r²SCAN run on amorphous InGaZnO4 quenched at 3 K/ps, O atom (bonded to 3 In and 1 Zn; 3.18 Å from the defect) at an O vacancy holding one H (charge +1; as H on metal; the missing O was bonded to 1 In, 1 Ga and 1 Zn; nearest metals In at 1.7 Å, Ga at 2.1 Å, Zn at 2.2 Å, Zn at 2.8 Å and Ga at 3.0 Å) (remark: not checked against measurements; a learned potential made the glass; without the cell's charged background, about 0.2 eV higher per unit of positive charge; with the core hole its sign may differ) finished: initial-state O 1s binding-energy shift (relative to its element's mean in the defect-free film) = -0.28 eV, initial-state O 1s binding-energy shift (relative to the same atom without the defect) = 0.02 eV
r²SCAN run on In-Ga-Zn oxide (amorphous, 2:1:3 metal atomic ratio), O atom (bonded to 2 In and 2 Zn; to 1 In and 2 Zn without the defect; 3.88 Å from the defect) at interstitial H (charge -1; as a hydroxyl; nearest metals Zn at 2.5 Å, Zn at 2.6 Å, In at 2.7 Å, In at 2.9 Å and Zn at 2.9 Å) (remark: not checked against measurements; a learned potential made the glass; it may ionize in a larger cell; metals trap two of the electrons, and in HSE06 such forms are almost never as stable as charge +1; without the cell's charged background, about 0.2 eV higher per unit of positive charge; with the core hole its sign may differ) finished: initial-state O 1s binding-energy shift (relative to its element's mean in the defect-free film) = -0.07 eV, initial-state O 1s binding-energy shift (relative to the same atom without the defect) = -0.18 eV
r²SCAN run on In-Ga-Zn oxide (amorphous, 2:1:1 metal atomic ratio), O atom (bonded to 3 In and 1 Zn; 3.22 Å from the defect) at an O vacancy (charge 0; the missing O was bonded to 3 In and 1 Zn; nearest metals Zn at 1.7 Å, In at 2.1 Å, In at 2.1 Å, In at 2.6 Å and In at 3.5 Å) (remark: not checked against measurements; a learned potential made the glass; with the core hole its sign may differ) finished: initial-state O 1s binding-energy shift (relative to its element's mean in the defect-free film) = -0.03 eV, initial-state O 1s binding-energy shift (relative to the same atom without the defect) = 0.06 eV
r²SCAN run on amorphous InGaO_x (In/Ga = 1/1), O atom (bonded to 2 In and 1 Ga; 2.63 Å from the defect) at an O vacancy holding one H (charge -1; as H on metal; the missing O was bonded to 3 In and 1 Ga; nearest metals Ga at 1.7 Å, In at 1.8 Å, In at 2.5 Å, Ga at 3.6 Å and Ga at 3.7 Å) (remark: not checked against measurements; a learned potential made the glass; metals trap two of the electrons, and in HSE06 such forms are almost never as stable as charge +1; without the cell's charged background, about 0.2 eV higher per unit of positive charge; with the core hole its sign may differ) finished: initial-state O 1s binding-energy shift (relative to its element's mean in the defect-free film) = 0.09 eV, initial-state O 1s binding-energy shift (relative to the same atom without the defect) = 0.31 eV
r²SCAN run on amorphous Ga2O3, O atom (bonded to 3 Ga; 2.41 Å from the defect) at interstitial H (charge -1; as H on metal; nearest metals Ga at 1.5 Å, Ga at 2.3 Å, Ga at 3.0 Å, Ga at 3.4 Å and Ga at 3.5 Å) (remark: not checked against measurements; a learned potential made the glass; usually not the lowest form at this charge; includes a lasting rearrangement of the glass; without the cell's charged background, about 0.2 eV higher per unit of positive charge; with the core hole its sign may differ) finished: initial-state O 1s binding-energy shift (relative to its element's mean in the defect-free film) = -0.34 eV, initial-state O 1s binding-energy shift (relative to the same atom without the defect) = -0.43 eV
r²SCAN run on amorphous In-Ga-Zn oxide (In:Ga:Zn = 4:2:3), O atom (bonded to 2 In and 2 Zn; 3.13 Å from the defect) at an O vacancy (charge 0; the missing O was bonded to 1 In, 1 Ga and 1 Zn; nearest metals Ga at 1.6 Å, Zn at 1.7 Å, In at 2.3 Å, In at 3.0 Å and Zn at 3.1 Å) (remark: not checked against measurements; a learned potential made the glass; with the core hole its sign may differ) finished: initial-state O 1s binding-energy shift (relative to its element's mean in the defect-free film) = 0.56 eV, initial-state O 1s binding-energy shift (relative to the same atom without the defect) = 0.20 eV